First-principles data

compound & symmetry & system & functional & remark & formation energy [eV per atom] & experiment \\
\hline
CoNiAs2 & Pnnm & - & PET-OMat-S (machine-learned potential) & - & -0.3 & - \\
rock-salt NbC & Fm-3m & - & DFT-r2SCAN & - & -0.7 & formation enthalpy -138.9 kJ/mol (298 K) \\
ZrSnS4 & P2/m & - & LAK & doubtful: it includes the strain energy of another functional's geometry & -1.1 & - \\
SnGe7Se5Te2S & Pm & - & rev-vdW-DF2 & - & -0.2 & - \\
ordered In$_{0.5}$Al$_{0.5}$As$_{0.5}$Sb$_{0.5}$ & R3m & - & DFT-PBEsol & - & -0.1 & - \\
L12 PdCu3 & Pm-3m & - & DFT-PBEsol & - & -0.1 & - \\
Zr$_3$SiC$_4$ & P6$_3$mc & - & DFT-PBE & - & -0.3 & - \\
Y$_2$Lu$_2$O$_3$S$_3$ & Pm & - & RPBE & doubtful: it includes the strain energy of another functional's geometry & -2.7 & - \\
ordered Ta$_{0.75}$Nb$_{0.25}$SiC$_2$ & P3m1 & - & DFT-PBE & - & 0.0 & - \\
Cs$_2$SnBrCl$_2$I$_3$ & Cm & - & DFT-r2SCAN & doubtful: it includes the strain energy of another functional's geometry & -1.5 & - \\
Al2B3As2P3 & Cm & - & DFT-PBEsol & - & -0.2 & - \\
alpha-germanium selenide & Pnma & two-dimensional (2D) nanosheet, 1 ML & DFT (LDA) & doubtful: it includes the strain energy of another functional's geometry & -0.1 & - \\